Q: What does r²SCAN+rVV10 give for Ba<sub>4</sub>N<sub>2</sub>ICl (R-3m, rhombohedral)?
A: The ab-plane effective electron mass is 0.53 m_e and the m<sub>e</sub>* along c is 0.75 m_e.

Q: What does r2SCAN give for Y5PdAg4 (P4/mmm)?
A: The bulk modulus B<sub>0</sub> is 76 GPa.

Q: What does r²SCAN+rVV10 give for SnMnBa<sub>2</sub>Se<sub>5</sub> (Cmc2<sub>1</sub>, orthorhombic)?
A: The volume is 28.7 Å^3/atom.

Q: What does r2SCAN give for AlMnMgS<sub>4</sub> (Imma, orthorhombic)?
A: The density of states at the Fermi level is 0.22 per eV per atom.

Task: estimate the r2SCAN result for Mn<sub>5</sub>CrNb<sub>2</sub>B<sub>2</sub> (P4/mbm, tetragonal).
Answer: main component V<sub>zz</sub> of the EFG tensor at Nb 4.57 ×10²¹ V/m², Nb quadrupolar asymmetry parameter η<sub>Q</sub> 0.81, Nb quadrupolar coupling constant C<sub>Q</sub> (absolute value) 35.4 MHz, position of the highest-frequency peak in the niobium NQR spectrum 5.57 MHz, main component V<sub>zz</sub> of the EFG tensor at Cr -0.18 ×10²¹ V/m² and Cr quadrupolar asymmetry parameter η<sub>Q</sub> 0.00

Q: What does r²SCAN+U+rVV10 give for Co(OH)2 (C2/m)?
A: The shear elastic modulus is 38.4 GPa, the tensile modulus is 96.8 GPa, the Poisson's ratio is 0.26, the density is 3.91 g cm⁻³, the inverse volume compressibility is 61.6 GPa and the elastic anisotropy (universal index) is 0.50.
Experimentally, Co(OH)2 (P-3m1) has a bulk modulus of 73.3 GPa. Experimentally, Co(OH)2 (β, C6 type, P-3m1) has a density of 3.81 g/cm³.

Task: estimate the r²SCAN + spin-orbit coupling result for Fe<sub>2</sub>Nb (Fd-3m, cubic).
Answer: magnetic polarization J (spin only) 1.25 T

Task: estimate the r²SCAN+U+rVV10 result for CeMnCl6 (C2/m).
Answer: closest Mn–Cl contact distance 2.52 angstrom and closest Ce–Cl contact distance 2.61 angstrom

Task: estimate the r2SCAN result for Ga<sub>2</sub>In<sub>4</sub>Ba (Cmmm, orthorhombic).
Answer: Bader volume averaged over Ba sites 29.2 Å3, Bader volume averaged over In sites 26.7 Å3 and Bader volume averaged over Ga sites 24.8 Å3

Task: estimate the r2SCAN result for ZnMgSc (P6<sub>3</sub>/mmc, hexagonal).
Answer: volume 19.2 Å^3/atom

Task: estimate the HSE06 result for AgSr<sub>2</sub>Sb (Amm2, orthorhombic).
Answer: calculated VBM–CBM gap 0.00 eV

Task: estimate the r2SCAN result for Ga<sub>2</sub>SrS<sub>4</sub> (Fddd, orthorhombic).
Answer: electron effective mass m* 0.73 m_e